First-principles data

RbClF6 (R-3, no. 148) / r²SCAN / hole eff. mass (ab plane): 19 mₑ / c-axis hole effective mass: 9.2 mₑ